With r²SCAN, we obtain for As4SbSn5 (R-3m, rhombohedral) a formation energy of 0.0 eV/atom.